Calculated properties

According to r2SCAN, RuB3 in P-6m2 has a volume of 8.2 Å^3/atom. At the PBE level, monoclinic Ba2Bi2O5 in P21/c, monoclinic shows a theoretical bandgap of 2.15 eV. According to r2SCAN, tetragonal NaLuTaReO8 in I-4, tetragonal has a calculated density of 7.76 g cm⁻³ and an atomisation energy per atom of 6.28 eV/atom. At the r2SCAN level, NiCuAl2 in Fm-3m shows a theoretical bandgap of 0.00 eV.